First-principles data

Task: estimate the DFT-r2SCAN result for tetragonal AlCaMgSi2 (#119).
Answer: average DOS within approximately ±0.2 eV of the Fermi level 0.362 states/eV per atom, Drude ħω_p (rms average over x, y and z) 4.930 eV, intraband plasma energy for polarisation parallel to the basal plane 3.929 eV, unscreened plasma frequency along c 6.485 eV, bulk resistivity × MFP, directional mean 15.25 10⁻¹⁶ Ω m² and resistivity–mean free path product in the basal plane 23.10 10⁻¹⁶ Ω m²

Q: What does DFT-PBEsol give for YMgAl (Imma)?
A: The average DOS within approximately ±0.2 eV of the Fermi level is 0.810 states/eV per atom, the Drude ħω_p (rms average over x, y and z) is 3.941 eV and the bulk resistivity × MFP, directional mean is 14.19 10⁻¹⁶ Ω m².

Q: What does DFT-r2SCAN give for orthorhombic Al2InP3 (#71) (lattice fixed to that of GaAl2P3)?
A: The average DOS within approximately ±0.2 eV of the Fermi level is 0.356 states/eV per atom.

Task: estimate the DFT (LDA) result for hexagonal Rh3W (#194).
Answer: average DOS within approximately ±0.2 eV of the Fermi level 0.726 states/eV per atom

Q: What does DFT-PBEsol give for trigonal Al2Co2Si (#164)?
A: The average DOS within approximately ±0.2 eV of the Fermi level is 0.610 states/eV per atom, the VRH shear modulus G is 100.3 GPa, the Hill Young's modulus EH is 252.0 GPa, the elastic stiffness coefficient c11 is 302.5 GPa, the elastic stiffness coefficient c12 is 136.7 GPa and the elastic stiffness coefficient c13 is 91.08 GPa.

Task: estimate the DFT-HSE06 result for rhombohedral BaCdGaPd (#160).
Answer: average DOS within approximately ±0.2 eV of the Fermi level 0.482 states/eV per atom and avg. Fermi velocity vF 6.122 10⁵ m/s

Q: What does LDA+U give for SrGdO4 (Cm) (on the lattice of SrLaO4) (remark: doubtful: the cells may be in different spin or electronic states, so their differences needn't come from the stated change)?
A: The average DOS within approximately ±0.2 eV of the Fermi level is 0.504 states/eV per atom.

Task: estimate the DFT-HSE06 result for orthorhombic Al3CoRu2 (#65).
Answer: average DOS within approximately ±0.2 eV of the Fermi level 0.287 states/eV per atom, VRH shear modulus G 136.3 GPa, Hill Young's modulus EH 337.1 GPa, Poisson's ratio from the Hill-averaged bulk and shear moduli 0.237, longitudinal wave speed cL in a polycrystal 7.247 km/s and aggregate shear-wave velocity VS 4.254 km/s

Task: estimate the LDA+SOC result for tetragonal Ag2MgSc3 (#123).
Answer: average DOS within approximately ±0.2 eV of the Fermi level 1.076 states/eV per atom

Task: estimate the DFT-r2SCAN result for cubic InNNd3 (#221).
Answer: average DOS within approximately ±0.2 eV of the Fermi level 3.578 states/eV per atom, spin polarisation in the vicinity of the Fermi level 78.13 % and largest single-site spin moment (m_max) 3.284 Bohr magnetons

Task: estimate the DFT (LDA) result for tetragonal PdTa (#129).
Answer: average DOS within approximately ±0.2 eV of the Fermi level 0.555 states/eV per atom and avg. Fermi velocity vF 4.527 10⁵ m/s

Task: estimate the DFT-r2SCAN result for tetragonal AgCu2I4 (#111) ((001) in-plane biaxial strain of -1.2%) (remark: doubtful: the average over energy may be far from the value at the Fermi level itself, and can even change the other way).
Answer: average DOS within approximately ±0.2 eV of the Fermi level 0.766 states/eV per atom

Task: estimate the r2SCAN+rVV10+SOC result for rhombohedral La2STe (#166).
Answer: average DOS within approximately ±0.2 eV of the Fermi level 0.347 states/eV per atom and avg. Fermi velocity vF 3.779 10⁵ m/s

Q: What does DFT (LDA) give for tetragonal Au2MgSnSr (#119)?
A: The average DOS within approximately ±0.2 eV of the Fermi level is 0.560 states/eV per atom.

Task: estimate the r2SCAN+SOC result for cubic IrPtSi (#216).
Answer: average DOS within approximately ±0.2 eV of the Fermi level 0.297 states/eV per atom

Task: estimate the DFT (LDA) result for LaAuPd2 (R3m).
Answer: average DOS within approximately ±0.2 eV of the Fermi level 0.544 states/eV per atom and avg. Fermi velocity vF 4.366 10⁵ m/s

Task: estimate the optB88-vdW result for monoclinic Ir2TaZr (#6).
Answer: average DOS within approximately ±0.2 eV of the Fermi level 0.624 states/eV per atom and avg. Fermi velocity vF 3.819 10⁵ m/s

Task: estimate the rev-vdW-DF2 result for MoPd6Al (P4/mmm).
Answer: average DOS within approximately ±0.2 eV of the Fermi level 0.687 states/eV per atom, spin polarisation in the vicinity of the Fermi level 22.57 % and largest single-site spin moment (m_max) 0.558 Bohr magnetons

Task: estimate the DFT (LDA) result for orthorhombic AsBInP (#25).
Answer: average DOS within approximately ±0.2 eV of the Fermi level 0.237 states/eV per atom

Q: What does PBEsol+D3(BJ) give for CaSn2Bi (P4/mmm)?
A: The average DOS within approximately ±0.2 eV of the Fermi level is 0.544 states/eV per atom.

Q: What does DFT-PBEsol give for Sr4CdCuP2As2 (Pm)?
A: The average DOS within approximately ±0.2 eV of the Fermi level is 0.410 states/eV per atom.

Task: estimate the r2SCAN+rVV10 result for Ti2Co (I4/mmm).
Answer: average DOS within approximately ±0.2 eV of the Fermi level 0.765 states/eV per atom, avg. Fermi velocity vF 3.388 10⁵ m/s, spin polarisation in the vicinity of the Fermi level 2.43 % and largest single-site spin moment (m_max) 1.220 Bohr magnetons

Task: estimate the TM result for CrP (Cmcm).
Answer: average DOS within approximately ±0.2 eV of the Fermi level 0.913 states/eV per atom and avg. Fermi velocity vF 2.507 10⁵ m/s

Task: estimate the DFT (LDA) result for hexagonal zirconium(III) nitride (#189).
Answer: average DOS within approximately ±0.2 eV of the Fermi level 0.714 states/eV per atom